First-principles data

| formula | symmetry | theory | result |
|---|---|---|---|
| Ba₃Ge₄Si₂ | C2/m | r2SCAN meta-GGA | shortest Ge–Si bond length 2.44 Å; shortest Ba–Ge bond length 3.31 Å; shortest Ba–Si bond length 3.34 Å |
| RbCuInF6 | Imma | r2SCAN+U | shortest Cu–F bond length 1.87 Å; shortest In–F bond length 2.06 Å; shortest Rb–F bond length 2.89 Å |
| La₃MgZn₄ | R3̄m | r2SCAN meta-GGA | shortest La–Zn bond length 3.04 Å; shortest Mg–Zn bond length 3.14 Å |
| Sr3Co3N5 | P-1 | r2SCAN meta-GGA | shortest Co–N bond length 1.84 Å; shortest Sr–N bond length 2.46 Å |
| NaNp2F8 | C2/m | r2SCAN+U | shortest Np–F bond length 2.23 Å; shortest Na–F bond length 2.28 Å |
| CaRh | Cmcm | r2SCAN meta-GGA | shortest Rh–Rh bond length 2.61 Å; shortest Ca–Rh bond length 2.90 Å |
| LaCuO₃ | P2₁/c | r2SCAN meta-GGA | shortest Cu–O bond length 1.81 Å; shortest La–O bond length 2.37 Å |
| SmCo(SeO₃)₂Cl | P1̄ | r2SCAN+U | shortest Se–O bond length 1.68 Å; shortest Co–O bond length 2.03 Å; shortest Sm–O bond length 2.34 Å; shortest Co–Cl bond length 2.47 Å |
| Na₂NiPtO₄ | P2/m | r2SCAN+U | shortest Pt–O bond length 2.04 Å; shortest Ni–O bond length 2.09 Å; shortest Na–O bond length 2.33 Å |
| CeRhGe | Pnma | r2SCAN meta-GGA | shortest Rh–Ge bond length 2.51 Å; shortest Ce–Rh bond length 2.99 Å |
| Cs₂NaTlI₄ | P2/m | r2SCAN+rVV10 | shortest Na–I bond length 3.32 Å; shortest Tl–I bond length 3.48 Å; shortest Cs–I bond length 3.72 Å |
| Zr5In | Cmmm | r2SCAN meta-GGA | shortest Zr–In bond length 3.15 Å; shortest Zr–Zr bond length 3.15 Å |